DFT results

alpha-GaN, hydrogen–iron complex (Hᵢ–Fe_Ga), charge 0, spin 2, about Cs symmetry, nucleus: Ga with 4 N at 1.92 to 1.96 Å, 3.4 Å from the atom with the most spin by HSE → ⁶⁹Ga quadrupole coupling constant -5.69 MHz, nuclear quadrupole coupling asymmetry η 0.49, integrated spin magnetization in the atom's Voronoi volume 0.010 electrons, local s-channel spin population (PAW-sphere projection) 0.003 electrons, integrated p spin density inside the atomic PAW sphere 0.005 electrons, d-projected spin magnetization within the atom's PAW sphere 0.002 electrons
β-Ga₂O₃ (space group C2/m), carbon substitutional on oxygen (CO), charge +3, spin 1/2, on the O site with 3 Ga at a mean 1.91 Å, about C1 symmetry, nucleus: Ga with 3 O at 1.81 to 1.86 Å and 1 C at 2.01 Å, 2.01 Å from the atom with the most spin by DD-PBE0 on HSE06 geometries (remark: this charge is never the stable one) → ⁶⁹Ga quadrupole coupling constant -36.3 MHz, integrated spin magnetization in the atom's Voronoi volume 0.017 electrons
InGaZnO₄ (space group P2/m), zinc–magnesium complex (ZnGa–MgZn), Ga and Zn ordered in rows, charge 0, spin 1/2, about C1 symmetry, nucleus: Ga with 5 O at 1.88 to 2.00 Å, 1.94 Å from the atom with the most spin by DD-PBE0 on HSE06 geometries → ⁶⁹Ga quadrupole coupling constant 24.0 MHz, integrated spin magnetization in the atom's Voronoi volume -0.011 electrons